Compound & Symmetry & Theory & DOS within ~0.4 eV of EF [states/eV per atom] & Modulus of rigidity (Hill average) [GPa] & Aggregate Young's modulus Y (VRH) [GPa] & Elastic tensor component C11 [GPa] & Elastic tensor component C12 [GPa] & Elastic tensor component C13 [GPa] \\
\hline
TaSn2S3Se3 & P3m1 & rVV10 & 0.289 & 21.34 & 54.00 & 114.7 & 33.43 & 15.48 \\